Q: What does MS1 give for In2Ga2AlAs3Sb2 (space group Cm) (remark: doubtful: it includes the strain energy of another functional's geometry)?
A: The mixing energy relative to Ga4AlAs3Sb2 and In4AlAs3Sb2 in the R3m structure is 9.041 meV/atom.